compound & case & method & remark & result \\
\hline
β-Si3N4(0001) with 6.0 NH2 and 6.0 NH per nm², then modified (NH2 replaced by Cl: 0.7 per nm²) & recoil ejection of Cl from the surface, single trajectory, Cl bonded to 1 surface Si atom and 0.48 Å lower than the highest atom, given 6.45 eV of kinetic energy along the outward normal, 1.50 nm² supercell, T = 0 K & r2SCAN molecular dynamics & the fragment may still share charge with the slab where its flight was stopped & ΔE$_{pot}$(t = 8.8 fs) 0.74 eV; ΔE$_{pot}$(t = 19.3 fs) 1.83 eV; ΔE$_{pot}$(t = 29.8 fs) 2.58 eV; ΔE$_{pot}$(t = 40.3 fs) 3.03 eV; ΔE$_{pot}$(t = 52.3 fs) 3.31 eV \\
bare (100) face of W & one impact of a neutral 8 eV He atom, incidence along the surface normal, impact parameters of 1.41 Å and 1.74 Å with respect to two first-layer W atoms, surface temperature 0 K, depth counted downward from the top host atom & r2SCAN molecular dynamics & the total energy wasn't well conserved; one trajectory, not a mean & ΔE$_{pot}$(t = 0.7 fs) 0.05 eV; ΔE$_{pot}$(t = 4 fs) 0.19 eV; ΔE$_{pot}$(t = 7.3 fs) 0.55 eV; ΔE$_{pot}$(t = 10.8 fs) 1.45 eV; ΔE$_{pot}$(t = 14.6 fs) 3.85 eV; ΔE$_{pot}$(t = 19.7 fs) 5.46 eV \\
adsorbate-free buckled-dimer Si(100)-p(2×2) surface & one impact of a neutral 25 eV Cl atom, impact along the surface normal, target point offset 0.1 Å from the highest Si, initial lateral distances 0.10 Å to top Si and 1.82 Å to subsurface Si (1.4 Å deep), substrate temperature 0 K, depths referenced to the highest host atom, positive inward & r2SCAN molecular dynamics & one trajectory, not a mean & ΔE$_{pot}$(t = 0.8 fs) -0.74 eV; ΔE$_{pot}$(t = 6.1 fs) -1.31 eV; ΔE$_{pot}$(t = 11.3 fs) -2.57 eV; ΔE$_{pot}$(t = 16.4 fs) -3.02 eV; ΔE$_{pot}$(t = 22.2 fs) 9.45 eV; ΔE$_{pot}$(t = 23.3 fs) 7.70 eV \\
α-cristobalite SiO2(101) with 4.9 Si-H per nm² & recoil ejection of O from the surface, outward normal impulse on the oxygen atom, bound to the surface via 2 silicon neighbors and recessed 1.34 Å from the highest atom, recoil energy 12.53 eV, one trajectory in a 1.63 nm² cell at 0 K & r2SCAN molecular dynamics & - & ΔE$_{pot}$(t = 4.49 fs) 1.79 eV; ΔE$_{pot}$(t = 9.61 fs) 5.07 eV; ΔE$_{pot}$(t = 15 fs) 7.53 eV; ΔE$_{pot}$(t = 23.51 fs) 9.38 eV; ΔE$_{pot}$(t = 34.95 fs) 9.99 eV; ΔE$_{pot}$(t = 51.24 fs) 10.54 eV \\
HfO$_{2}$($\bar{1}$11) (monoclinic, clean surface) & one impact of a neutral 5 eV F atom, incident along the normal, aimed at a point 0.1 Å from the highest Hf atom, on a line that passes 1.69 Å from O at the top and 0.10 Å from Hf 0.9 Å below the top, slab at 0 K, depths below the host's highest atom, negative above it & r2SCAN molecular dynamics & the total energy wasn't well conserved; one trajectory, not a mean & ΔE$_{pot}$(t = 49.2 fs) -0.51 eV; ΔE$_{pot}$(t = 60.7 fs) 1.22 eV; ΔE$_{pot}$(t = 74.4 fs) 2.06 eV; ΔE$_{pot}$(t = 115.4 fs) 2.19 eV \\
one-layer-thick 2D MoS$_{2}$ & one impact of a neutral 5 eV H atom, incidence along the surface normal, impact parameters of 1.44 Å and 1.89 Å with respect to two first-layer S atoms, surface temperature 0 K, depth counted downward from the top host atom & r2SCAN molecular dynamics & one trajectory, not a mean & ΔE$_{pot}$(t = 0.3 fs) -0.05 eV; ΔE$_{pot}$(t = 2.3 fs) -0.08 eV; ΔE$_{pot}$(t = 4.3 fs) -0.15 eV; ΔE$_{pot}$(t = 6.3 fs) -0.23 eV; ΔE$_{pot}$(t = 8.3 fs) 0.27 eV; ΔE$_{pot}$(t = 10.5 fs) 0.55 eV \\
AlN(10$\bar{1}$0) surface without adsorbates & recoil ejection of N from the surface, outward normal impulse on the nitrogen atom, bound to the surface via 4 aluminum neighbors and recessed 0.84 Å from the highest atom, recoil energy 12.51 eV, one trajectory in a 0.93 nm² cell at 0 K & r2SCAN molecular dynamics & - & ΔE$_{pot}$(t = 4.18 fs) 1.25 eV; ΔE$_{pot}$(t = 8.67 fs) 2.92 eV; ΔE$_{pot}$(t = 12.77 fs) 4.66 eV; ΔE$_{pot}$(t = 18.54 fs) 6.51 eV; ΔE$_{pot}$(t = 25.34 fs) 7.88 eV; ΔE$_{pot}$(t = 32.28 fs) 8.82 eV \\
graphite (0001) & one impact of a neutral 14 eV Ar atom, polar angle of incidence 60°, impact parameters of 1.74 Å and 1.03 Å with respect to two first-layer C atoms, surface temperature 0 K, depth counted downward from the top host atom & r2SCAN molecular dynamics & one trajectory, not a mean & ΔE$_{pot}$(t = 168.2 fs) 1.73 eV \\
bare Pt(111) & one impact of a neutral 6.8 eV Xe atom, incident at 30° from the normal, on a line that passes 1.00 Å from Pt at the top and 1.90 Å from Pt at the top, slab at 0 K, depths below the host's highest atom, negative above it & r2SCAN molecular dynamics & one trajectory, not a mean & ΔE$_{pot}$(t = 118.4 fs) 3.21 eV; ΔE$_{pot}$(t = 160.4 fs) 2.91 eV; ΔE$_{pot}$(t = 196.4 fs) 2.84 eV; ΔE$_{pot}$(t = 232.4 fs) 2.72 eV; ΔE$_{pot}$(t = 304.4 fs) 2.26 eV; ΔE$_{pot}$(t = 340.4 fs) 1.59 eV \\
clean Mo(110) + 4.8 H/nm² & recoil ejection of Mo from the surface, kick along the outward normal to the Mo atom, which has 10 Mo-Mo and 2 Mo-H bonds to the surface and lies 1.10 Å below the highest atom, 0.84 nm² cell at 0 K, one trajectory after a recoil of 8.122 eV & r2SCAN molecular dynamics & - & ΔE$_{pot}$(t = 139.39 fs) 7.00 eV; ΔE$_{pot}$(t = 181.19 fs) 7.19 eV \\
bare (111) face of Cu & one impact of a neutral 50 eV Ar atom, incidence along the surface normal, impact parameters of 0.71 Å and 1.90 Å with respect to two first-layer Cu atoms, surface temperature 0 K, depth counted downward from the top host atom & r2SCAN molecular dynamics & one trajectory, not a mean & ΔE$_{pot}$(t = 24.3 fs) 14.90 eV; ΔE$_{pot}$(t = 33.5 fs) 18.23 eV; ΔE$_{pot}$(t = 62.9 fs) 19.01 eV; ΔE$_{pot}$(t = 77.8 fs) 21.65 eV; ΔE$_{pot}$(t = 91.1 fs) 25.35 eV; ΔE$_{pot}$(t = 117.7 fs) 25.42 eV \\